Computed values

[SevenNet-0 (machine-learned potential)] NaAlSe2O8 (space group C2/m) (remark: without LO-TO splitting): highest optical phonon frequency at Γ = 929 cm-1
[r2SCAN] rhombohedral NiF3 (space group R-3c) (remark: without LO-TO splitting): highest optical phonon frequency at Γ = 574 cm-1
[PBEsol] Mo2CoB2 (space group Immm) (remark: without LO-TO splitting): highest optical phonon frequency at Γ = 641 cm-1
[PBEsol] K2HgSiS2Se2 (space group C2) (remark: without LO-TO splitting): highest optical phonon frequency at Γ = 513 cm-1
[GFN1-xTB (tight binding)] WMo3SSe7 (space group P3m1) (remark: doubtful: it relaxed to a cell whose proportions differ from the given one's by over 8%; without LO-TO splitting): highest optical phonon frequency at Γ = 362 cm-1
[r2SCAN] Cs2LiAuF6 (space group I4/mmm), strained +4.5% in shear between [110] and [001] (remark: without LO-TO splitting): highest optical phonon frequency at Γ = 596 cm-1
[PBEsol] BeZnTe2 (space group P3m1), under biaxial strain of -1.5% in the (0001) plane (remark: without LO-TO splitting): highest optical phonon frequency at Γ = 469 cm-1
[PBEsol] Ag2CuTaTe4 (space group P-42m), at 3 GPa (remark: without LO-TO splitting): highest optical phonon frequency at Γ = 218 cm-1